DFT results

## dissociative electron ionisation of isolated IrCl(OH) (products: IrCl, OH⁺, 2 e⁻)
B2GP-PLYP-D3(BJ)//ωB97X-D3(BJ) results
remark: not checked against measurements
thermochemical threshold E_th(0 K): 16.73 eV